{"formula": "Cr3Pd13", "sg": "Amm2, No. 38", "xc": "r2SCAN", "density [g/cm³]": 10.80, "formation energy ΔE_cp relative to the most competing phases [meV per atom]": 11, "cohesive energy of the solid [eV atom⁻¹]": 4.09, "density of states at the Fermi energy [per eV per atom]": 1.26}
{"formula": "V3C", "sg": "P6322", "xc": "r2SCAN", "density [g/cm³]": 5.86, "formation energy ΔE_cp relative to the most competing phases [meV per atom]": 111, "cohesive energy of the solid [eV atom⁻¹]": 5.73, "density of states at the Fermi energy [per eV per atom]": 0.76}